Ge3P4 [P-43m] by harmonic phonons in HSE06 (as a correction to r²SCAN's) -> one-dimensional root-mean-square displacement of germanium at 298 K (HSE06) 0.0842 Å, Ge phonon band center from HSE06 192 cm^-1